A Ga atom (bonded to 4 O; 3.77 Å from the defect) at an O vacancy holding two H (charge 0; as two H on metals; the missing O was bonded to 2 Ga and 1 Zn; nearest metals Ga at 1.7 Å, Ga at 1.9 Å, Zn at 3.4 Å, In at 3.9 Å and Ga at 4.1 Å) in reduced-density amorphous InGaZnO4 (ρ = 5.24 g cm⁻³) was studied in LAK on r2SCAN geometries (remark: such values missed their lab check; a learned potential made the glass), where its NQCC C_Q for Ga-71 equals 15.0 MHz.
A Ga atom (bonded to 5 O at 1.84 to 2.06 Å) in amorphous phase of In-Ga-Zn-O with 1:2:1 cation stoichiometry (quenched structure 2, no defects) was studied in LAK on r2SCAN geometries (remark: such values missed their lab check; a learned potential made the glass; the sign means little, as η is near 1), where its NQCC C_Q for Ga-71 equals -13.2 MHz.
Within HSE06 on r2SCAN geometries, a Ga atom (bonded to 5 O; 3.65 Å from the defect) at interstitial H (charge +1; as a hydroxyl; nearest metals In at 2.6 Å, In at 2.7 Å, Ga at 2.8 Å, In at 2.8 Å and Ga at 2.9 Å) in amorphous In-Ga oxide (In:Ga = 1:1) (remark: such values missed their lab check; a learned potential made the glass) is found to have a NQCC C_Q for Ga-71 of -20.5 MHz.
Within DFT (r2SCAN), a Ga atom (bonded to 4 O; 3.79 Å from the defect) at an O vacancy (charge +2; the missing O was bonded to 3 Ga; nearest metals Ga at 2.2 Å, Ga at 2.3 Å, Ga at 2.7 Å, Ga at 3.3 Å and Ga at 3.8 Å) in amorphous Ga2O3 (remark: such values missed their lab check; a learned potential made the glass) is found to have a NQCC C_Q for Ga-71 of 30.2 MHz and an asymmetry ηQ of the quadrupole coupling tensor of 0.85.
Within DFT (r2SCAN), a Ga atom (bonded to 4 O; 3.34 Å from the defect) at an O vacancy (charge +2; the missing O was bonded to 2 Ga and 2 Zn; nearest metals Ga at 2.2 Å, Ga at 2.4 Å, Zn at 2.5 Å, Zn at 2.7 Å and Ga at 3.0 Å) in amorphous Ga-Zn-O with Ga:Zn = 5:1 (remark: such values missed their lab check; a learned potential made the glass; includes a lasting rearrangement of the glass) is found to have a NQCC C_Q for Ga-71 of 15.2 MHz and an asymmetry ηQ of the quadrupole coupling tensor of 0.66.
Within DFT (r2SCAN), a Ga atom (bonded to 4 O; 3.59 Å from the defect) at an O vacancy holding one H (charge -1; as H on metal; the missing O was bonded to 1 Ga and 3 Zn; nearest metals Zn at 1.4 Å, Zn at 1.9 Å, Zn at 2.0 Å, Ga at 2.3 Å and Zn at 3.3 Å) in amorphous Ga-Zn oxide (Ga:Zn = 1:5) (remark: such values missed their lab check; a learned potential made the glass; it may ionize in a larger cell; metals trap two of the electrons, and in HSE06 such forms are almost never as stable as charge +1) is found to have a NQCC C_Q for Ga-71 of 5.9 MHz and an asymmetry ηQ of the quadrupole coupling tensor of 0.34.
A Ga atom (bonded to 4 O; 3.41 Å from the defect) at an O vacancy holding one H (charge -1; as H on metal; the missing O was bonded to 3 Ga; nearest metals Ga at 1.6 Å, Ga at 1.8 Å, Ga at 2.1 Å, Ga at 3.4 Å and Ga at 3.6 Å) in amorphous phase of In-Ga-Zn-O with 1:3:2 cation stoichiometry was studied in DFT (r2SCAN) (remark: such values missed their lab check; a learned potential made the glass; metals trap two of the electrons, and in HSE06 such forms are almost never as stable as charge +1), where its NQCC C_Q for Ga-71 equals 32.3 MHz and its asymmetry ηQ of the quadrupole coupling tensor equals 0.29.
Within LAK on r2SCAN geometries, a Ga atom (bonded to 4 O; 3.16 Å from the defect) at interstitial H (charge +1; as a hydroxyl; nearest metals Ga at 2.4 Å, Zn at 2.6 Å, Zn at 2.8 Å, Ga at 2.8 Å and In at 3.0 Å) in amorphous In-Ga-Zn oxide (In:Ga:Zn = 1:1:2) (remark: such values missed their lab check; a learned potential made the glass) is found to have a NQCC C_Q for Ga-71 of -18.3 MHz.